First-principles data

Q: What does r2SCAN give for a vacancy of Be next to interstitial H in wurtzite BeO (space group P63mc) (in its lowest form at each charge) (remark: not checked against measurements)?
A: The transition level above valence band (+1/0) is 0.29 eV, the pressure coefficient of the transition level's height above the valence band (+1/0) is -5 meV/GPa and the pressure coefficient of the transition level's depth below the conduction band (+1/0) is 54 meV/GPa.

In the lab, Si (Fd-3m) shows a defect level below the conduction band of 0.16 eV (for O, donor).
Q: What does HSE06 give for a substitutional O impurity (O(Si)) in diamond cubic Si (space group Fd-3m, #227) (ground-state structure at each charge state q)?
A: The transition level above valence band (+1/0) is 0.03 eV, the pressure coefficient of the transition level's height above the valence band (+1/0) is -70 meV/GPa and the pressure coefficient of the transition level's depth below the conduction band (+1/0) is 52 meV/GPa.

In the lab, CdS (P63mc) shows a defect level above the valence band of 260 meV, or 0.26 eV (for Ag, acceptor).
Task: estimate the DD-RSH-CAM result for Ag at the Cd position (Ag(Cd)) in wurtzite CdS (space group P63mc, #186) (remark: a charge may not be stable; less sure for a partly filled d or f shell; a lower state may be missing; this method missed its lab check).
Answer: transition level above valence band (+1/0) 0.63 eV, transition level below conduction band (+1/0) 2.18 eV, transition level above valence band (0/-1) 0.80 eV and transition level below conduction band (0/-1) 2.01 eV

Q: What does HSE06 give for the P interstitial (P(i)) in corundum-type Ga2O3 (remark: a lower state may be missing; an unsure finite-size correction; the host's gap may be too narrow; this method missed its lab check)?
A: The transition level above valence band (+5/+3) is 2.45 eV and the transition level below conduction band (+5/+3) is 2.19 eV.

Q: What does HSE06 give for a vacancy of Ga in zinc-blende GaAs (space group F-43m) (net spin 1 μB at charge -2 and 0 μB at charge -3)?
A: The transition level above valence band (-2/-3) is 0.72 eV and the transition level below conduction band (-2/-3) is 0.63 eV.

Q: What does r2SCAN+rVV10 give for an adatom of W on free-standing monolayer 2H-MoTe2 (remark: the same atoms are lower as another defect; such values missed their lab check)?
A: The transition level above valence band (+1/0) is 0.28 eV, the transition level below conduction band (+1/0) is 0.89 eV, the transition level relative to the vacuum level (+1/0) is -4.79 eV, the transition level above valence band (0/-1) is 1.40 eV, the transition level below conduction band (0/-1) is -0.23 eV and the transition level relative to the vacuum level (0/-1) is -3.68 eV.

Q: What does HSE06 give for substitutional N on the O site in amorphous In-Zn-O (In:Zn = 1:2) (site mean) (remark: a learned potential made the glass; not checked against measurements, and a related check on crystals missed)?
A: The transition level above valence band (+1/-1) is 1.58 eV.

Q: What does r2SCAN+rVV10 give for substitutional In on the Mo site in freestanding 2H-MoSe2 monolayer (remark: such values missed their lab check)?
A: The transition level above valence band (+1/0) is -0.11 eV, the transition level below conduction band (+1/0) is 1.68 eV, the transition level relative to the vacuum level (+1/0) is -5.69 eV, the transition level above valence band (0/-1) is 1.02 eV, the transition level below conduction band (0/-1) is 0.55 eV and the transition level relative to the vacuum level (0/-1) is -4.56 eV.

Task: estimate the r2SCAN result for an added Cu atom in a-HfSiO4 (averaged over cells with only the lowest-energy site of each counted) (remark: not checked against measurements; a learned potential made the glass).
Answer: transition level above valence band (+2/+1) 1.21 eV

Task: estimate the DD-RSH-CAM + a hydrogenic model with r2SCAN's band mass result for the Al interstitial (Al(i)) in CdI2-type HfS2 (remark: a lower state may be missing; this method missed its lab check).
Answer: transition level above valence band (+3/+2) 1.83 eV, transition level below conduction band (+3/+2) 0.22 eV, transition level above valence band (+2/+1) 1.95 eV, transition level below conduction band (+2/+1) 0.10 eV, transition level above valence band (+1/0) 2.02 eV and transition level below conduction band (+1/0) 0.02 eV

Q: What does DD-RSH-CAM give for Ti at the In position (Ti(In)) in ordered In0.125Al0.875N (space group Cm, #8) (alloy with an ordered atomic arrangement) (remark: less sure for a partly filled d or f shell; this method missed its lab check)?
A: The transition level above valence band (+1/0) is 3.89 eV and the transition level below conduction band (+1/0) is 1.34 eV.

Q: What does r2SCAN give for Pd at the Si position (Pd(Si)) in low quartz (SiO2) (ground-state structure at each charge state q) (remark: the spin is unsure; not checked against measurements)?
A: The transition level above valence band (+1/0) is 0.42 eV, the pressure coefficient of the transition level's height above the valence band (+1/0) is 35 meV/GPa and the pressure coefficient of the transition level's depth below the conduction band (+1/0) is 58 meV/GPa.

Q: What does DD-RSH-CAM give for Cr on Hf's site in monoclinic HfO2 (space group P21/c) (remark: less sure for a partly filled d or f shell; a charge may not be stable; this method missed its lab check)?
A: The transition level above valence band (+1/0) is 1.38 eV, the transition level below conduction band (+1/0) is 5.41 eV, the transition level above valence band (0/-1) is 1.43 eV and the transition level below conduction band (0/-1) is 5.35 eV.

Q: What does DD-RSH-CAM give for Sb at the Pb position (Sb(Pb)) in Pb2ZrTiO6 (space group R3m, #160) (site 3a, first coordination shell 9 × O, average site–O distance 2.77 Å) (remark: this method missed its lab check)?
A: The transition level above valence band (+3/+1) is 0.88 eV, the transition level below conduction band (+3/+1) is 3.51 eV, the transition level above valence band (+1/0) is 3.30 eV and the transition level below conduction band (+1/0) is 1.08 eV.

Q: What does rev-vdW-DF2 give for substitutional NH3 on the S site in a freestanding 2H-MoS2 monolayer (remark: such values missed their lab check)?
A: The transition level above valence band (+2/+1) is -0.72 eV, the transition level below conduction band (+2/+1) is 2.45 eV and the transition level relative to the vacuum level (+2/+1) is -6.88 eV.

Q: What does r2SCAN+rVV10+SOC give for Nb substituting for Zr in free-standing monolayer 1T-ZrS2 (remark: such values missed their lab check)?
A: The transition level above valence band (+1/0) is 0.92 eV, the transition level below conduction band (+1/0) is 0.57 eV, the transition level relative to the vacuum level (+1/0) is -5.84 eV, the transition level above valence band (0/-1) is 1.41 eV, the transition level below conduction band (0/-1) is 0.09 eV and the transition level relative to the vacuum level (0/-1) is -5.35 eV.